## trigonal YLaO3 in P3m1
SCAN results
remark: doubtful
directionally averaged hole effective mass (harmonic mean): 1.206 m0

## wurtzite BAs, under biaxial strain of -2% in the (0001) plane
DFT (PBE) results
length of lattice vector a: 3.321 angstrom
lattice parameter c: 5.625 angstrom
density: 5.298 g cm⁻³
average nearest-neighbour interatomic distance: 2.048 angstrom
smallest first-neighbour distance of boron: 2.048 angstrom
maximum first-shell B–neighbour separation r_max: 2.093 angstrom
lab value: unstrained BAs (zincblende, F-43m): density 5.22 g/cm³ (300 K)